{"compound": "rhombohedral AgAlF6", "space_group": "R-3", "method": "r2SCAN meta-GGA", "E_f [eV/atom]": -2.46}
{"compound": "Zr2GeIrTe2", "space_group": "P-4m2", "method": "GGA-PBEsol", "E_f [eV/atom]": -0.79}
{"compound": "Th2Te3Se", "space_group": "P21/m", "method": "r2SCAN+rVV10", "E_f [eV/atom]": -1.62}
{"compound": "Ni4O(OH)4F2", "space_group": "P4/mbm", "method": "r2SCAN+U", "E_f [eV/atom]": -1.38}
{"compound": "CsK7Si8", "space_group": "P4122", "method": "r2SCAN+rVV10", "E_f [eV/atom]": -0.13}
{"compound": "monoclinic ThHfO4", "space_group": "C2/c", "method": "r2SCAN+rVV10", "E_f [eV/atom]": -4.00}
{"compound": "TlBa15W7TcO40", "space_group": "Cm", "method": "HSE06 hybrid DFT", "E_f [eV/atom]": -2.59}
{"compound": "monoclinic In17TaSb6S36", "space_group": "Pm", "method": "HSEsol", "E_f [eV/atom]": -0.56}
{"compound": "MgMo3B8", "space_group": "C2/m", "method": "r2SCAN meta-GGA", "E_f [eV/atom]": -0.34}
{"compound": "Rb2TeO3", "space_group": "P21/c", "method": "r2SCAN+rVV10", "E_f [eV/atom]": -1.66}
{"compound": "KBa4Sr3Bi3Te3", "space_group": "R3", "method": "r2SCAN+rVV10", "E_f [eV/atom]": -1.49}
{"compound": "tetragonal La2Co2Si2I", "space_group": "I4/mmm", "method": "r2SCAN meta-GGA", "E_f [eV/atom]": -0.88}
{"compound": "orthorhombic BaAgScTe3", "space_group": "Cmcm", "method": "r2SCAN meta-GGA", "E_f [eV/atom]": -1.34}
{"compound": "WCo2Rh", "space_group": "Cmcm", "method": "r2SCAN meta-GGA", "E_f [eV/atom]": -0.04}
{"compound": "trigonal ScBr2", "space_group": "P-3m1", "method": "r2SCAN+D4", "E_f [eV/atom]": -1.75}
{"compound": "L10 TiGa", "method": "r2SCAN meta-GGA", "E_f [eV/atom]": -0.53}
{"compound": "trigonal Li6Hf2TiN6", "space_group": "P31m", "method": "r2SCAN meta-GGA", "E_f [eV/atom]": -1.30}
{"compound": "hexagonal W3Mo2N6", "space_group": "P63/mcm", "method": "r2SCAN meta-GGA", "E_f [eV/atom]": -0.46}
{"compound": "Ba2Ti2Si2O", "space_group": "I4/mmm", "method": "r2SCAN meta-GGA", "E_f [eV/atom]": -1.18}
{"compound": "tetragonal MnGeO3", "space_group": "I41/a", "method": "HSE06 hybrid DFT", "E_f [eV/atom]": -1.81}
{"compound": "KGaTa3WTe4", "space_group": "Immm", "method": "r2SCAN+rVV10", "E_f [eV/atom]": -0.46}
{"compound": "trigonal Ni2AlSi2", "space_group": "P-3m1", "method": "r2SCAN meta-GGA", "E_f [eV/atom]": -0.42}
{"compound": "monoclinic Tc3NiPd2", "space_group": "P21/m", "method": "r2SCAN meta-GGA", "E_f [eV/atom]": -0.05}
{"compound": "trigonal Li2Hf4Te9", "space_group": "P321", "method": "r2SCAN+rVV10", "E_f [eV/atom]": -0.98}